At the HSE06+D3 level, PtSeO3 [C2/m] shows a theoretical energy gap including spin-orbit interaction of 2.40 eV and a decomposition energy (negative if stable) of 67 meV atom⁻¹. At the r2SCAN level, triclinic O28 Re1 S4 Sb5 [No. 2] shows a theoretical energy gap including spin-orbit interaction of 1.97 eV. According to HSE06, triclinic B7 Ga24 N32 Ta1 [No. 1] has a theoretical energy gap including spin-orbit interaction of 1.74 eV, a ρ of 5.86 g/cc and a decomposition energy (negative if stable) of 241 meV atom⁻¹. According to HSE06, cubic Hg1 O8 Sr7 [No. 225] has a theoretical energy gap including spin-orbit interaction of 2.64 eV. According to HSE06, tetragonal Ag7 Al7 Te32 Tl2 Zn16 [No. 111] has a theoretical energy gap including spin-orbit interaction of 0.87 eV, a ρ of 5.49 g/cc and a decomposition energy (negative if stable) of 27 meV atom⁻¹. At the HSE06 level, triclinic Ca5 Ga18 La6 O6 Pd1 S36 [No. 1] shows a theoretical energy gap including spin-orbit interaction of 2.54 eV. At the r2SCANh level, tetragonal Ga14 Ge1 N16 Zn1 [No. 115] shows a theoretical energy gap including spin-orbit interaction of 1.62 eV, a ρ of 6.13 g/cc and a decomposition energy (negative if stable) of 45 meV atom⁻¹. According to HSE06, triclinic Br1 K1 O47 Ru11 [No. 1] has a theoretical energy gap including spin-orbit interaction of 1.21 eV. According to r2SCANh, Ti3Sn12OsO32 [Fmmm] has a theoretical energy gap including spin-orbit interaction of 1.73 eV, a ρ of 6.78 g/cc and a decomposition energy (negative if stable) of 24 meV atom⁻¹. According to HSE06, rhombohedral F24 In1 Na6 Rb1 Zn8 [No. 146] has a theoretical energy gap including spin-orbit interaction of 4.35 eV. According to HSEsol, monoclinic In15 Pb1 S16 Se8 [No. 6] has a theoretical energy gap including spin-orbit interaction of 1.22 eV, a ρ of 4.19 g/cc and a decomposition energy (negative if stable) of 74 meV atom⁻¹. At the HSE06 level, Ba15Sc16Ir4O45 [C2/m] shows a theoretical energy gap including spin-orbit interaction of 2.97 eV. At the HSE06 level, triclinic Cl31 Dy15 I16 Mg2 [No. 1] (remark: 4f levels left out) shows a theoretical energy gap including spin-orbit interaction of 2.52 eV. At the r2SCANh level, triclinic K12 S30 Ti11 W1 [No. 1] shows a theoretical energy gap including spin-orbit interaction of 1.13 eV, a ρ of 2.72 g/cc and a decomposition energy (negative if stable) of 50 meV atom⁻¹. At the HSE06 level, orthorhombic Bi1 Nb1 O6 Rb2 [No. 38] shows a theoretical energy gap including spin-orbit interaction of 0.30 eV. At the HSE06 level, triclinic Al7 Li3 Mg1 Sb4 Te8 Zn1 [No. 1] shows a theoretical energy gap including spin-orbit interaction of 1.83 eV. According to HSE06, monoclinic Hg1 O24 Sr7 Zn16 [No. 10] has a theoretical energy gap including spin-orbit interaction of 2.42 eV, a ρ of 6.28 g/cc and a decomposition energy (negative if stable) of 83 meV atom⁻¹. At the HSEsol level, monoclinic Ca36 H1 N11 Te18 [No. 5] shows a theoretical energy gap including spin-orbit interaction of 0.87 eV, a ρ of 4.03 g/cc and a decomposition energy (negative if stable) of 15 meV atom⁻¹. At the HSE06 (with r2SCAN's spin-orbit coupling added) level, Bi6MoO9Cl6 [C2/m] (gap: HSE06, wavelength: 589, thickness: 500) shows a theoretical energy gap including spin-orbit interaction of 3.14 eV and a theoretical lowest direct gap minus fundamental gap (SOC included) of 0.19 eV. At the HSE06 level, monoclinic Dy10 O34 Si9 Ti1 [No. 8] (remark: 4f levels left out) shows a theoretical energy gap including spin-orbit interaction of 4.90 eV. At the HSE06 level, monoclinic Ba1 Gd2 Lu2 N1 O7 Rb3 [No. 8] shows a theoretical energy gap including spin-orbit interaction of 2.72 eV. At the HSE06 level, monoclinic Ba9 La2 S12 [No. 12] shows a theoretical energy gap including spin-orbit interaction of 3.12 eV. According to r2SCANh, TlAg14In7Ga6O28 [P-3] has a theoretical energy gap including spin-orbit interaction of 1.47 eV, a ρ of 7.42 g/cc and a decomposition energy (negative if stable) of 42 meV atom⁻¹. At the HSE06 level, triclinic Hf16 O48 Ru1 Zn15 [No. 1] shows a theoretical energy gap including spin-orbit interaction of 2.81 eV, a ρ of 8.36 g/cc and a decomposition energy (negative if stable) of 92 meV atom⁻¹.